r2SCAN gives CaZnC2O6 in No. 122 a net moment of 0.00 μB per atom.
PBE gives thortveitite-type scandium pyrosilicate a net moment of 0.00 μB per atom.
PBE predicts that Cs3Sb in Pm-3m has a net moment of 0.00 μB per atom.
r2SCAN predicts that NiBe2 in Fddd has a net moment of 0.00 μB per atom.
r2SCAN predicts that Ca4N3 in No. 227 has a net moment of 0.14 μB per atom.
PBEsol predicts that Ti2Zr8Na11S24 in No. 12 (remark: the magnetic order is undecided) has a net moment of 0.06 μB per atom.
r2SCAN gives SbAsO4 in P21/m a net moment of 0.00 μB per atom.
r2SCAN gives InCo2LuO6 in No. 26 a net moment of 0.00 μB per atom.